First-principles data

| crystal | case | functional | remark | result |
|---|---|---|---|---|
| Ni(111)/SrO-ended SrTiO₃(001) (cubic perovskite structure) interface | - | r2SCAN+rVV10 | - | spacing 2.37 Å |
| Ag(110) contact on GaAs(110) with Ga replaced by Mg at the interface | incorporated dose: 2.2x10^14 at/cm2 | DFT-HSE06 | an idealized interface; the same calculation in r2SCAN failed its lab check on Si and Ge | shift of the electron barrier (doped less clean) 0.17 eV |
| tetragonal MgF₂(110) on rock-salt NbN(100) | - | r2SCAN+rVV10 | this method missed its lab check | static permittivity of the film along the normal 5.39 |
| Sb(01-12)/single-layer PbI₂ | - | r2SCAN+rVV10 with HSE06 band edges | this method failed a lab check: a barrier's change between two contacts, against spectra | hole barrier 2.608 eV |
| crystalline Hf3MoC4 on amorphous HfSiO4 with 2 O/nm² between them | - | r2SCAN with HSE06 band edges | a learned potential made the glass; doubtful | hole barrier 3.27 eV |
| In0.1875Al0.5625Ga0.25N/GaN on GaN(0001) | - | HSE06 + SOC | this method failed a lab check: barrier for holes | hole barrier from the first layer into the second -0.185 eV |
| Ta3Cd on amorphous HfO2 | - | r2SCAN with HSE06 band edges | a learned potential made the glass; doubtful | hole barrier 4.145 eV |
| V(110)/Ti-ended Ti₂AlN(0001) (211 MAX structure) interface | - | r2SCAN+rVV10 | - | work of separation 5.04 J/m²; work of adhesion (at most twice the metal's surface energy) 5.04 J/m²; contact angle 44 degrees; spacing 2.33 Å |
| amorphous LaScO3 on Si | - | DFT-r2SCAN | a learned potential made the glass; this method failed its lab check | insulator density 5.050 g/cm³; insulator's optical permittivity 4.164 |
| cubic Mg₂Si(111)/trigonal La₂O₃(0001) heterointerface | - | r2SCAN+rVV10 with HSE06 band edges | - | valence offset (film less substrate) 3.37 eV; conduction offset (film less substrate) -1.36 eV |
| Pd₂Ga/CdZnTe₂(110) Schottky contact | - | r2SCAN with HSE06 band edges | this method failed its lab check | electron barrier 0.59 eV; hole barrier 0.89 eV |
| Pm-3m Mg3NF3(100) on Pmn21 AgCd2GaS4(100) | - | r2SCAN+rVV10 with HSE06 band edges | - | valence offset (film less substrate) -0.44 eV; conduction offset (film less substrate) 2.81 eV |
| tetragonal MgF₂(110) on cubic TaN(100) | - | r2SCAN+rVV10 | an idealized interface; this method failed its lab check | inverse interface capacitance with frozen ions -1.7 m²/F; added equivalent oxide thickness with frozen ions -0.6 Å |
| Y(0001) on TaN-ended Ta2N(10−11) (ε-Fe2N structure) | - | r2SCAN+rVV10 | this method failed its lab check | work of separation 2.99 J/m²; work of adhesion (at most twice the metal's surface energy) 2.42 J/m²; contact angle 0 degrees |
| orthorhombic Sb₂Se₃(100) on cubic RuSi(110) | - | r2SCAN+rVV10 | - | work of separation 1.27 J/m²; shortest distance across 2.33 Å; interface dipole -0.43 eV |
| NiBi₂/O-terminated diamond(001) Schottky contact | - | r2SCAN with HSE06 band edges | this method failed its lab check | electron barrier 3.07 eV; hole barrier 2.23 eV |